Simulation summary

ZnTi4N2S in P-6m2, no. 187
functional: r²SCAN
mean Bader basin volume (Zn): 21.4 Å³
mean Bader basin volume (Ti): 9.4 Å³
mean Bader basin volume (N): 11.7 Å³
mean Bader basin volume (S): 17.9 Å³

Ca2CuAl2 in Immm
functional: r²SCAN
mean Bader basin volume (Ca): 15.9 Å³
mean Bader basin volume (Cu): 30.7 Å³
mean Bader basin volume (Al): 26.2 Å³

TaNb2Zn in P4mm, no. 99
functional: r²SCAN
mean Bader basin volume (Ta): 18.0 Å³
mean Bader basin volume (Nb): 17.0 Å³
mean Bader basin volume (Zn): 16.0 Å³

ScMg3Ni4 in P4/mmm, no. 123
functional: r²SCAN
mean Bader basin volume (Sc): 10.3 Å³
mean Bader basin volume (Mg): 5.5 Å³
mean Bader basin volume (Ni): 21.9 Å³

Ag2Ga4Al3 in C2/m, no. 12
functional: r²SCAN
mean Bader basin volume (Ag): 21.1 Å³
mean Bader basin volume (Ga): 20.3 Å³
mean Bader basin volume (Al): 12.3 Å³

C14H14B2CuN2O8S4 in P-1, no. 2
functional: r2SCAN+rVV10
mean Bader basin volume (N): 13.0 Å³
mean Bader basin volume (H): 4.2 Å³
mean Bader basin volume (Cu): 11.8 Å³
mean Bader basin volume (B): 2.0 Å³
mean Bader basin volume (C): 9.6 Å³
mean Bader basin volume (O): 18.1 Å³

AuGaTe2 in Ibam, no. 72
functional: r2SCAN+rVV10
mean Bader basin volume (Au): 28.2 Å³
mean Bader basin volume (Ga): 17.0 Å³
mean Bader basin volume (Te): 34.7 Å³

NiRhTe4 in C2/m, no. 12
functional: r2SCAN+rVV10
mean Bader basin volume (Ni): 12.7 Å³
mean Bader basin volume (Rh): 17.7 Å³
mean Bader basin volume (Te): 27.6 Å³

TiCr in P63/mmc
functional: r²SCAN
mean Bader basin volume (Ti): 12.4 Å³
mean Bader basin volume (Cr): 17.8 Å³

Fe3Co4Ga in P4/mmm, no. 123
functional: r²SCAN
mean Bader basin volume (Fe): 10.8 Å³
mean Bader basin volume (Co): 11.9 Å³
mean Bader basin volume (Ga): 11.9 Å³

PrNi2Sb2 in P4/nmm
functional: r²SCAN
mean Bader basin volume (Pr): 21.0 Å³
mean Bader basin volume (Ni): 15.2 Å³
mean Bader basin volume (Sb): 24.1 Å³

Cu3MnSe2S2 in Cmm2, no. 35
functional: r²SCAN
mean Bader basin volume (Cu): 14.0 Å³
mean Bader basin volume (Mn): 10.3 Å³
mean Bader basin volume (Se): 30.5 Å³
mean Bader basin volume (S): 26.7 Å³

Y2Co2Al in Cmmm
functional: r²SCAN
mean Bader basin volume (Y): 16.3 Å³
mean Bader basin volume (Co): 19.7 Å³
mean Bader basin volume (Al): 27.5 Å³

Ba2MgReN4 in P21/m
functional: r²SCAN
mean Bader basin volume (Ba): 24.3 Å³
mean Bader basin volume (Mg): 5.8 Å³
mean Bader basin volume (Re): 13.1 Å³
mean Bader basin volume (N): 17.2 Å³

V2BC in Cmcm, no. 63
functional: r²SCAN
mean Bader basin volume (V): 8.2 Å³
mean Bader basin volume (B): 9.3 Å³
mean Bader basin volume (C): 10.6 Å³

LaIr2GaSn in P4/nmm, no. 129
functional: r²SCAN
mean Bader basin volume (La): 21.4 Å³
mean Bader basin volume (Ir): 24.3 Å³
mean Bader basin volume (Ga): 14.2 Å³
mean Bader basin volume (Sn): 18.4 Å³

YZn3As3 in P63/mmc, no. 194
functional: r²SCAN
mean Bader basin volume (Y): 15.6 Å³
mean Bader basin volume (Zn): 15.6 Å³
mean Bader basin volume (As): 28.9 Å³

Ni4CuZn5 in P4/mmm, no. 123
functional: r²SCAN
mean Bader basin volume (Ni): 12.0 Å³
mean Bader basin volume (Cu): 12.6 Å³
mean Bader basin volume (Zn): 11.4 Å³

Mo2Si4O7(PO4)4 in P-1, no. 2
functional: r2SCAN+U
mean Bader basin volume (Mo): 9.8 Å³
mean Bader basin volume (Si): 2.7 Å³
mean Bader basin volume (P): 2.7 Å³
mean Bader basin volume (O): 17.0 Å³

AlVTe2O8 in P21/c, no. 14
functional: r2SCAN+rVV10
mean Bader basin volume (Al): 3.3 Å³
mean Bader basin volume (V): 7.2 Å³
mean Bader basin volume (Te): 16.5 Å³
mean Bader basin volume (O): 13.6 Å³

La5Cu4GaAl15 in I4mm, no. 107
functional: r²SCAN
mean Bader basin volume (La): 22.9 Å³
mean Bader basin volume (Cu): 25.5 Å³
mean Bader basin volume (Ga): 28.5 Å³
mean Bader basin volume (Al): 16.7 Å³

Ca2Pt2Cu in Immm
functional: r²SCAN
mean Bader basin volume (Ca): 13.6 Å³
mean Bader basin volume (Pt): 28.0 Å³
mean Bader basin volume (Cu): 18.2 Å³

PdPt2Au9 in P4/mmm, no. 123
functional: r²SCAN
mean Bader basin volume (Pd): 15.3 Å³
mean Bader basin volume (Pt): 17.3 Å³
mean Bader basin volume (Au): 17.0 Å³

C6H8KN5O2 in C2/c
functional: r2SCAN+rVV10
mean Bader basin volume (K): 20.0 Å³
mean Bader basin volume (C): 9.9 Å³
mean Bader basin volume (O): 20.8 Å³
mean Bader basin volume (N): 14.5 Å³
mean Bader basin volume (H): 4.5 Å³